Computed values

We ran PBE+D3 on the (110) surface of Li2AuSn in F-43m (4.6 Å film) (remark: doubtful: it includes the strain energy of another functional's geometry) and found that its E_surf is 1.0 J/m2.
When the (110) surface of intermetallic FeCoNi2 in Pmmm (8.0 Å slab) is calculated with DFT (PBEsol), the net magnetic moment μ is 1.4 μ_B/atom.
We ran HSE06@PBE on the (001) surface of indium monoiodide (InI) in Cmcm (7.0 Å slab) and found that its electron affinity χ is 3.2 eV.
When a Br substitutional on Se (Br(Se)) in ordered W0.5Mo0.5Se0.5Te1.5 in P3m1 (substitution level 1/4) is calculated with DFT (r2SCAN) (remark: doubtful: it includes the strain energy of another functional's geometry), the substitutional energy is 0.9 eV.
When a neutral interstitial H atom (H(i)) in Sn2Si5Ge7 in Imm2 (28-atom cell, μi = μi(pure element)) is calculated with r2SCAN+rVV10 (remark: doubtful: it includes the strain energy of another functional's geometry), the formation energy is 1.4 eV.
When the (11-20) surface of WC-type niobium mononitride (7.4 Å slab) is calculated with DFT (PBEsol), the density of electronic states g(E) within roughly 0.2 eV on either side of the Fermi level is 0.547 states/eV per atom.
When a neutral Ge vacancy defect (v(Ge)) in germanium(IV) nitride (Ge3N4) in I-43d (supercell of 28 atoms) is calculated with DFT (PBEsol), the average outward movement of the atoms coordinating the defect site is -0.006 angstrom and the largest displacement of a host atom is 0.102 angstrom.
When a sheet of Ga2SeS in P3m1 (1 layer) is calculated with PBE+D3(BJ) (remark: doubtful), the electron affinity χ is 4.0 eV.
When Ga at a substitutional site (Ga(Li)) in metallic lithium (Li) in P-3m1 (substitution level 1/72) is calculated with DFT (PBE) (remark: doubtful: it includes the strain energy of another functional's geometry), the substitutional energy is -0.8 eV.
When a (001)-oriented film of intermetallic CoAl5 (around 13 Å thick, {111} surface in the parent cubic setting, substitutional In on the outermost Al sites) is calculated with PW91, the theoretical E_gap is 0.0 eV.
When the (100) surface of Si2CGe in Pmn21 (10.0 Å slab) is calculated with DFT (PBEsol), the electron affinity χ is 4.5 eV.
When the (010) surface of Ga3P2As in Imm2 (11.7 Å slab) is calculated with HSE06@PBE, the electron affinity χ is 4.0 eV.